{"formula": "diamond (110) (H-terminated apart from the reacting site)", "case": "reaction C2H4(g) → C2H4* (addition to dangling bonds; one C atom bonds to the bare site) at a bare C atom, next to an H-covered C atom, in-plane cell area 1.07 nm²", "xc": "r2SCAN+rVV10", "d(C-C) of the new bond, product [Å]": 1.62}